Calculated properties

Task: estimate the optB88-vdW//rev-vdW-DF2 result for the reaction Mo((CH3)3CN)2(N(CH3)2)2* → Mo((CH3)3CN)2(CH3NCH2)(N(CH3)2)* + H* on Mo(110) precovered with 4.6 NH per nm² (1.75 nm² cell) (remark: the same calculation in rev-vdW-DF2 missed its lab check on clean surfaces' barriers).
Answer: activation barrier from the adsorbed reactant 0.51 eV, energy of the transition state relative to the gas-phase reactant -3.07 eV and energy of the transition state less that on the clean surface, both relative to the gas 1.13 eV

Task: estimate the harmonic transition-state theory on rev-vdW-DF2 result for dissociation of adsorbed cyclo[C(CC)CHCHC(CH2)CHCH] into cyclo[C(CC)CHCHC(CH)CHCH]* and H* on Ru(0001) (remark: this method missed its lab check on barriers).
Answer: log10 of the forward rate constant in s⁻¹ (200 °C) 7.6, log10 of the forward rate constant in s⁻¹ (300 °C) 8.5, log10 of the forward rate constant in s⁻¹ (400 °C) 9.1 and log10 of the backward rate constant in s⁻¹ (300 °C, per site at unit coverages) 7.7

Q: What does r2SCAN+rVV10 give for Zr(NEtMe)4 adsorbed on 4H-SiC(0001), with one OH on each top Si atom (undissociated, 0.56 molecules/nm²) (remark: an idealized termination)?
A: The net Bader charge on the adsorbate is 0.04 e and the vacuum level shift on adsorption is -0.07 eV.

Task: estimate the r2SCAN-D4//ωB97X-D3(BJ) result for the gas-phase reaction Si(CH3)3(N(CH3)2) + Si(OOH)(OSiH3)3 → Si(CH3)3(OOSi(OSiH3)3) + HN(CH3)2 (second reactant: a molecular model of a hydroperoxide; surface modeled: silica) (remark: not checked against measurements).
Answer: reaction enthalpy at 298 K -64.3 kJ/mol

Q: What does rev-vdW-DF2 give for the reaction Mo((CH3)3CN)2(N(CH3)2)2(g) + 2 SiH4(g) → MoSi2(s) + 2 CH3C(CH2)CH3(g) + 2 CH3NCH2(g) + 3 H2(g) + 2 NH3(g) (remark: this method missed its lab check, putting depositions too far uphill)?
A: The electronic reaction energy is 0.47 eV, the reaction free energy with each gas at 1 bar (200 °C) is -3.82 eV, the reaction free energy with each gas at 1 bar (300 °C) is -4.65 eV and the reaction free energy with each gas at 1 bar (400 °C) is -5.50 eV.

Task: estimate the r²SCAN result for (O2)_i in amorphous In–Ga–Zn–O (In:Ga:Zn = 1:3:6) (mean over positions adjacent to cavities, electron chemical potential at the CBM, measured from O2 gas) (remark: a learned potential made the glass; not checked against measurements, and a related check on crystals missed; without dispersion).
Answer: formation energy (charge 0) 0.40 eV, formation energy (charge -1) -0.11 eV and formation energy (charge -2) -0.60 eV

Q: What does HSE06 give for an interstitial H atom close to the interface between Al2O3 and 4H-SiC(0001) (2.5 Å into the 4H-SiC from interface 1, the Si face, (0001), of 4H-SiC against Al2O3, bonded to 1 C + 1 Si at charge +1, bonded to 3 Si at charge -1) (remark: one site in one model; a metastable level; this method missed its lab check)?
A: The transition level above valence band of 4H-SiC (0/-1) is 1.28 eV, the transition level below conduction band of 4H-SiC (0/-1) is 1.85 eV, the transition level above valence band of amorphous Al2O3 (0/-1) is 2.85 eV and the transition level below conduction band of amorphous Al2O3 (0/-1) is 2.59 eV.

Q: What does PBE0-D4//rev-vdW-DF2 give for the sublimation Ti2(C3H9NSi)2(C5H4Me)2Cl2(s) → Ti2(C3H9NSi)2(C5H4Me)2Cl2(g) (C3H9NSi has SMILES C[Si](C)(C)[N-2]) (molecular crystal, space group P-421c, 4 formula units per primitive cell) (remark: the same calculation in rev-vdW-DF2 missed its lab check on differences between like compounds)?
A: The static sublimation energy (no vibrations) is 126.4 kJ/mol, the sublimation enthalpy at 298 K (estimated as the static energy minus 2RT) is 121.4 kJ/mol and the D4 dispersion part of the static sublimation energy is 135.4 kJ/mol.

Q: What does r2SCAN ΔSCF give for an In atom (neighbours O at 2.05, 2.15, 2.20 and 2.20 Å; H at 1.80 Å; nearest metal In at 3.28 Å; 1.8 Å from the defect) at interstitial H (charge -1; as H on metal; nearest metals In at 1.8 Å, Ga at 2.4 Å, In at 2.6 Å, In at 3.2 Å and Zn at 3.4 Å) in In-Ga-Zn oxide (amorphous, 2:1:1 metal atomic ratio) (remark: not checked against measurements; a learned potential made the glass; usually not the lowest form at this charge; includes a lasting rearrangement of the glass; without the cell's charged background, about 0.2 eV higher per unit of positive charge)?
A: The core-level In 3d binding-energy shift (relative to its element's mean in the defect-free film) is -0.32 eV.

Q: What does r2SCAN+rVV10 give for one NH3 molecule in SiOCN glass (H atomic fraction 11%, model stoichiometry Si40O40N18C10H14) (site of lowest insertion energy in one supercell, nearest atom of the unperturbed glass 2.18 Å from its center, tightest contact N–H 2.12 Å, thermal motion neglected) (remark: the glass is a bond-switching model)?
A: The harmonic wavenumber of the guest with the glass held still (7th highest mode) is 350 cm-1, the harmonic wavenumber of the guest with the glass held still (8th highest mode) is 290 cm-1, the harmonic wavenumber of the guest with the glass held still (9th highest mode) is 160 cm-1, the harmonic wavenumber of the guest with the glass held still (10th highest mode) is 130 cm-1, the harmonic wavenumber of the guest with the glass held still (11th highest mode) is 80 cm-1 and the harmonic wavenumber of the guest with the glass held still (12th highest mode) is 80 cm-1.

Task: estimate the r2SCAN+rVV10 on rev-vdW-DF2 geometries result for an ordered monolayer of the silanetriol C2H8O3Si (O-H* + R-Si(OH)3 → O-Si(OH)2R* + H2O, R = ethyl) on α-quartz SiO2(0001) with 9.7 geminal silanols per nm² (3.25 molecules per nm², 2 per cell) (remark: not checked against measurements; the silanes aren't cross-linked).
Answer: reaction energy per molecule (from the uncoated surface and the gas, negative if favourable) -0.66 eV

Q: What does HSE06 give for the Mn(Ga) defect in InGaZnO4 (indium gallium zinc oxide) (space group P2/m) (Ga and Zn ordered in rows, charge 0, spin 2, about Cs symmetry, nucleus: In with 6 O at 2.15 to 2.27 Å, 3.66 Å from the atom with the most spin) (remark: the isotropic part lacks core polarization)?
A: The isotropic ¹¹⁵In hyperfine coupling a is 7.80 MHz and the axial ¹¹⁵In hyperfine coupling b (A∥ = a + 2b) is 0.67 MHz.

Task: estimate the r2SCAN-D4//ωB97X-D3(BJ) result for the gas-phase dissociative ionization e⁻ + HfCp2 → HfCp⁺ + Cp + 2 e⁻ (remark: not checked against measurements; a ground state's spin is unsure).
Answer: thermochemical threshold energy at 0 K 10.55 eV

Q: What does rev-vdW-DF2//r2SCAN+rVV10 give for the reaction Hf(MeCp)2Me2 → Hf(MeCp)2Me* + Me* (Hf(MeCp)2Me2 = dimethylbis(methylcyclopentadienyl)hafnium) on amorphous Ta2O5 with 4.7 OH/nm² (in-plane cell area 1.27 nm²) (remark: not checked against measurements; one patch of a glass that a learned potential made; the slab has a lower form)?
A: The reaction energy (from the separated reactants to the adsorbed products) is -1.50 eV.

Task: estimate the HSE06-D3(BJ)//r2SCAN+rVV10 result for the reaction AsH3(g) → AsH2* + H* (dissociative adsorption) at the two atoms of one dimer (bare Ge and bare Ge) on clean Si0.5Ge0.5(001)-2×1, strained to the lattice of Si (−2.0%) (2.36 nm² cell) (remark: r2SCAN+rVV10 missed its lab check on barriers; one random arrangement of the alloy).
Answer: activation barrier (from the adsorbed state) 0.91 eV, transition-state energy (relative to the separated reactants) -0.13 eV and reverse barrier 1.71 eV

Task: estimate the r2SCAN+rVV10//rev-vdW-DF2 result for the reaction CH3CH2CHC* → CH3CHCHC* + H* on Si-terminated C49-TiSi2(021) (axes a < c < b) (remark: not checked against measurements).
Answer: reaction energy (each species adsorbed separately) -0.23 eV